DFT results

Cs2Rb2HgBi2 (R-3m), (11-20) surface, 9.5 Å slab
functional: DFT (LDA)
ionisation energy: 2.91 eV